{"compound": "triclinic Sr3Au2Sn3Pb", "space_group": "P-1, no. 2", "system": "0% unlike-species pairs, P1 ordering", "method": "optB88-vdW", "DOS near EF (about ±0.4 eV) [states/eV per atom]": 0.402}
{"compound": "cubic LaPd4Zn", "space_group": "F-43m, no. 216", "method": "DFT (r2SCAN)", "formation energy from the elements [eV atom⁻¹]": -0.63}
{"compound": "cubic SrWF6", "space_group": "Fm-3m, no. 225", "system": "relaxed from Fm-3m", "method": "PET-MAD-S 1.6 (machine-learned potential)", "arithmetic mean of the Voigt and Reuss shear moduli [GPa]": 19.56, "Hill Young's modulus EH [GPa]": 52.12, "energy per atom referenced to the P312 structure [meV/atom]": -9.51, "ν (Hill average)": 0.332}
{"compound": "cubic NbAg3", "space_group": "Fm-3m, no. 225", "method": "MACE-MPA-0 (machine-learned potential)", "single-crystal elastic constant C11 [GPa]": 100.3, "single-crystal elastic constant C12 [GPa]": 102.5, "single-crystal elastic constant C44 [GPa]": 80.64}